DFT results

crystal & space group & system & functional & remark & result \\
\hline
Y2ScAl6 & P6/mmm & on the lattice of Y2ScGa6 & TM & doubtful: it relaxed to a cell whose proportions differ from the given one's by over 8% & N(E) within ~0.2 eV of EF 0.415 states/eV per atom \\
HfN3NbTi & P312, trigonal & - & r2SCAN & - & volume per atom 11.0 Å³ per atom \\
AlHNNa & P63mc, hexagonal & - & r2SCAN & - & formation energy -0.82 eV per atom \\
CoMnNi2Te8 & C2/m, monoclinic & - & LDA & not the ground state & net spin moment 0.20 Bohr magnetons per atom \\